Within RPBE, θ-CuAl$_2$ symmetric tilt grain boundary (101)[010] with substitutional Ta on Al sites (segregant areal density 1.08 nm^-2) (remark: not checked against measurements; a lower structure of the clean boundary exists) is found to have an energy of segregation from the same kind of site in bulk CuAl$_2$ to the most stable site (negative if bound) of -0.13 eV.